Simulation summary

(0001) surface of β-Si3N4 bearing 6.0 NH2 and 6.0 NH per nm², one impact of a neutral 50 eV Ar atom, θ = 0°, aim point 0.1 Å from the topmost Si atom, impact parameters 0.52 Å to H at 0.9 Å above the top and 0.98 Å to N at the top, T = 0 K, depth positive below the host's topmost atom and negative above by r²SCAN molecular dynamics (remark: one trajectory, not a mean) -> kinetic energy of the target slab 0.8 fs into the simulation 0.00 eV, kinetic energy of the target slab 5 fs into the simulation 0.00 eV, kinetic energy of the target slab 9.2 fs into the simulation 0.02 eV, kinetic energy of the target slab 13.4 fs into the simulation 0.69 eV, kinetic energy of the target slab 17.9 fs into the simulation 7.10 eV, kinetic energy of the target slab 23.2 fs into the simulation 11.64 eV
(100)-oriented silicon with 13.5 × 10¹⁴ fluorine atoms/cm² added to its bare p(2×2) asymmetric-dimer surface, one impact of a neutral 5 eV H atom, normal incidence, aimed 0.1 Å from the highest Si atom, on a line passing 1.30 Å from F 0.8 Å above the top and 1.50 Å from F 0.6 Å above the top, slab at 0 K, depth measured below the host's highest atom, negative above it by r²SCAN molecular dynamics (remark: one trajectory, not a mean) -> kinetic energy of the target slab 12.7 fs into the simulation 0.39 eV, kinetic energy of the target slab 14.8 fs into the simulation 0.30 eV, kinetic energy of the target slab 16.9 fs into the simulation 0.23 eV, kinetic energy of the target slab 19.1 fs into the simulation 0.19 eV, kinetic energy of the target slab 21.2 fs into the simulation 0.20 eV, kinetic energy of the target slab 23.4 fs into the simulation 0.23 eV